CuHg2Se3 (Imm2), element: Se
functional: r2SCAN, initial state alone
average Se 3d5/2 binding energy in the initial-state approximation: 53.33 eV
maximum Se 3d5/2 BE difference between sites (initial-state estimate): 0.09 eV